Calculated properties

* AlH(hfac) adsorbed on Cu(111), hfac: hexafluoroacetylacetonate: RPBE//rev-vdW-DF2 (remark: the same calculation in rev-vdW-DF2 missed its lab check) formation energy (against Al(s), H2O(g), CH4(g), HF(g) and H2(g)) 9.91 eV
* TiSi₂O₆ in the amorphous state, one Cl2 molecule, at one cell's bottleneck, in a ring of 7 Si and 7 O atoms, centred 1.69 Å from the nearest atom of the undisturbed glass, closest contact Cl to O 2.75 Å: transition-state theory on r²SCAN+rVV10 (remark: not checked against measurements; a learned potential made the glass; may hold only below about 10^3 Pa; for the intact gas, which may also react with the glass; uncertain by an order of magnitude or more; a real film may be far more permeable) log10 of the permeability in mol/(m s Pa) (that cell's, dilute gas, 25 °C) -45.1